| compound | system | method | remark | result |
|---|---|---|---|---|
| amorphous In-Ga-Zn oxide (In:Ga:Zn = 1:4:1) | interstitial H (charge 0; as H on metal; nearest metals Zn at 2.0 Å, Ga at 2.1 Å, Ga at 2.6 Å, Ga at 2.9 Å and Ga at 3.2 Å) | HSE | not checked against measurements; a learned potential made the glass | energy relative to the average of the two neighboring charge states, positive if this configuration is never stable, with only the hydride counted at -1 2.25 eV |
| amorphous In-Ga oxide (In:Ga = 1:5) | O vacancy holding one H (charge 0; as H on metal; the missing O was bonded to 3 Ga; nearest metals Ga at 1.7 Å, Ga at 1.9 Å, Ga at 2.2 Å, In at 3.1 Å and Ga at 3.4 Å) | HSE | not checked against measurements; a learned potential made the glass | excess energy over the mean of the next higher and next lower charge states (positive means never the ground state) 1.10 eV |